DFT results

GGA-PBE run on NbVO5 [Pmn21], (100) surface, 5.6 Å film finished: surface energy per unit area = 0.38 J/m²
PET-MAD-S 1.6 (machine-learned potential) run on Sc3In [Pm-3m], (111) surface, 7.7 Å film finished: surface energy per unit area = 1.32 J/m²
GGA-PBE run on Ba6SiGeI4 [Fdd2], (010) surface, 7.1 Å film finished: surface energy per unit area = 0.24 J/m²
GGA-PBE run on Ir-Pt compound IrPt₃ [P4/mmm, No. 123], (1 1 0) face, 7.9 Å film finished: surface energy per unit area = 2.04 J/m²